DFT results

Ni<sub>9</sub>Zn<sub>3</sub>O<sub>16</sub> (No. 5) / PBE+U / unit cell dimension a: 8.040 Å / cell parameter along the b axis: 7.945 Å / c lattice constant: 8.934 Å / ∠(a, c) of the conventional cell: 90.40 °
half-Heusler TiCoAs (F-43m) / PBEsol / average volume per atom: 14.2 Å³/atom
HoB<sub>2</sub> (No. 191), ε<sub>biax</sub> = -1% in the (0001) plane / r2SCAN (remark: doubtful) / DOS near E<sub>F</sub> (about ±0.2 eV): 0.319 states/eV per atom / degree of spin polarisation around E<sub>F</sub>: -6.97 %
TaNbN2 (C2) / PET-MAD-S 1.6 (machine-learned potential) (remark: without LO-TO splitting) / ω<sub>max</sub>(Γ): 706 cm^-1